Calculated properties

* fourth intermediate in the aqueous oxidation of the Si-Si bond of SiF3-SiH3 (a cluster model of silicon) by HO2⁻, 3 further explicit waters, etchant at 1 mol/L, multistep oxidation; at this point: adduct: B3LYP-D4/C-PCM silicon–silicon separation along the bond to the leaving group 2.361 angstrom, silicon–oxygen distance in the new bond 1.772 angstrom, angle subtended at the central atom by the added group and the leaving group 88 deg
* second intermediate in the aqueous cleavage of the Si-Si bond of Si(SiH3)2F-SiH3 (a cluster model of silicon) by F⁻, 3 further explicit waters, etchant at 1 mol/L, associative path; at this point: with the bond broken and a new group on the center: B3LYP-D4/C-PCM silicon–silicon separation along the bond to the leaving group 3.346 angstrom